## rhombohedral ordered Na$_{0.5}$Li$_{0.5}$TaS$_3$ in R32, #155, at 20 GPa
PBEsol results
volumetric change: -16.58 %

## rhombohedral AlN$_2$Y in R$\bar{3}$m, #166
PBEsol results
theoretical E$_g$^dir: 2.017 eV

## rhombohedral Au$_2$CdPdZn$_4$ in R$\bar{3}$m, #166
PET-OMat-S (machine-learned potential) results
remark: without LO-TO splitting
top zone-centre optical mode: 161 cm-1

## hexagonal C$_2$HfSi in P6$_3$mc, #186
LDA results
directional harmonic mean hole mass ⟨1/m$_h$*⟩⁻¹: 0.330 m₀